[LDA] SnSi3 [P-4m2], (001) biaxial strain, ε = +3%: ΔE vs. the undeformed cell = 15.89 meV per atom, mean in-plane normal stress in the tension-positive convention = 3.642 GPa
[PBE+D3(BJ)] cubic ZnTe, (001) biaxial strain, ε = +0.8%: ΔE vs. the undeformed cell = 0.707 meV per atom, mean in-plane normal stress in the tension-positive convention = 0.487 GPa
[CHGNet 0.3.0 (machine-learned potential)] ε-Bi2O3, (100) biaxial strain, ε = +1%: ΔE vs. the undeformed cell = 0.480 meV per atom, mean in-plane normal stress in the tension-positive convention = 0.472 GPa
[CHGNet 0.3.0 (machine-learned potential)] Ca3Hg2 [P4/mbm], +1.5% biaxial strain in the (110) plane: ΔE vs. the undeformed cell = 1.554 meV per atom, mean in-plane normal stress in the tension-positive convention = 0.519 GPa
[r²SCAN] MoWTe4, nanosheet, strained -1.6% along both in-plane axes: ΔE vs. the undeformed cell = 6.622 meV per atom, mean in-plane 2D stress (positive = tensile) = -1.867 N/m
[MACE-MPA-0 (machine-learned potential)] Fe3Ni3O8 [Imm2], +1.6% uniaxial strain along [001]: ΔE vs. the undeformed cell = 1.155 meV per atom, stress along the uniaxial loading direction (positive for tension) = 2.161 GPa
[MACE-MPA-0 (machine-learned potential)] WS2, nanosheet, strained +0.5% along both in-plane axes: ΔE vs. the undeformed cell = 0.759 meV per atom, mean in-plane 2D stress (positive = tensile) = 0.821 N/m
[GGA-PBE] ilmenite-type NbNaO3, uniaxially strained by +2% along [11-20], zero transverse strain: ΔE vs. the undeformed cell = 3.090 meV per atom, stress along the uniaxial loading direction (positive for tension) = 3.684 GPa
[CHGNet 0.3.0+D3(BJ) (machine-learned potential)] ScInCu2O4 [P-31m], uniaxially strained by +3% along [0001], zero transverse strain: ΔE vs. the undeformed cell = 10.37 meV per atom, stress along the uniaxial loading direction (positive for tension) = 8.201 GPa
[MACE-MPA-0+D3(BJ) (machine-learned potential)] CdSnSe2, nanosheet, uniaxial strain of +3% parallel to the shortest primitive vector: ΔE vs. the undeformed cell = 3.136 meV per atom, 2D uniaxial stress σ (positive in tension) = 0.575 N/m
[PBEsol+D3] 1T-SnSe2 [P-3m1], [1-100]–[0001] shear strain: +3.6%: ΔE vs. the undeformed cell = 0.989 meV per atom, shear stress τ = 0.356 GPa
[GGA-PBEsol] AlGa4PAs4 [R3m], +2% (0001) biaxial strain, out-of-plane dimension fixed: ΔE vs. the undeformed cell = 9.192 meV per atom, mean in-plane normal stress in the tension-positive convention = 3.307 GPa